Mo2S2SeTe in P3m1, trigonal, -1% biaxial strain in the (0001) plane | r2SCAN+D3(BJ) | average volume per atom 19.8 Å³/atom
Mn3Se4 in Fd-3m, cubic | DFT (r2SCAN) | E_f -0.80 eV atom⁻¹
Mg4Cd2Se3Te3 in P3m1, trigonal | PET-OMat-S (machine-learned potential) (remark: without LO-TO splitting) | highest phonon wavenumber at q = 0 (without LO–TO splitting) 297 cm^-1
Pt3SnSe8 in P-3m1, trigonal | r2SCAN+D3(BJ) | a-axis length 3.751 angstrom | c lattice constant 21.93 angstrom | mass density 8.298 g/cm^3 | mean distance to the closest neighbouring atom 2.561 angstrom